Calculated properties

Ba3Fe2O7 (space group No. 64)
functional: r2SCAN+U
magnetic moment: 0.67 μB/atom

VReCl6 (space group No. 146)
functional: r2SCAN+rVV10
magnetic moment: 0.00 μB/atom

Ba3TaAs5 (space group No. 176)
functional: DFT-r2SCAN
magnetic moment: 0.00 μB/atom

MnSnO2 (space group No. 9)
functional: r2SCAN+U
magnetic moment: 0.00 μB/atom

TiFe2Si2 (space group No. 57)
functional: DFT-r2SCAN
magnetic moment: 0.00 μB/atom

Na3BiO4 (space group P2/c)
functional: DFT-HSE06
magnetic moment: 0.00 μB/atom

LiOsSi (space group No. 62)
functional: DFT-r2SCAN
magnetic moment: 0.00 μB/atom

antifluorite dicalcium germanide
functional: DFT-PBE
magnetic moment: 0.00 μB/atom

HgAu2S2 (space group No. 92)
functional: r2SCAN+rVV10
magnetic moment: 0.00 μB/atom

BaMnAsP (space group No. 44)
functional: DFT-r2SCAN
magnetic moment: 0.00 μB/atom

Cs3RbSe2 (space group Pmc21)
functional: r2SCAN+rVV10
magnetic moment: 0.00 μB/atom

lead(II) oxide (PbO) (space group No. 63)
functional: DFT-PBE
magnetic moment: 0.00 μB/atom

Ag2BaS2 (space group No. 164)
functional: r2SCAN+rVV10
magnetic moment: 0.00 μB/atom

Sr2NbMoO6 (space group P21/c)
functional: DFT-HSE06
magnetic moment: 0.00 μB/atom

RuSi2P4 (space group No. 1)
functional: DFT-r2SCAN
magnetic moment: 0.00 μB/atom

PuNbO4 (space group No. 15)
functional: DFT-r2SCAN
magnetic moment: 0.00 μB/atom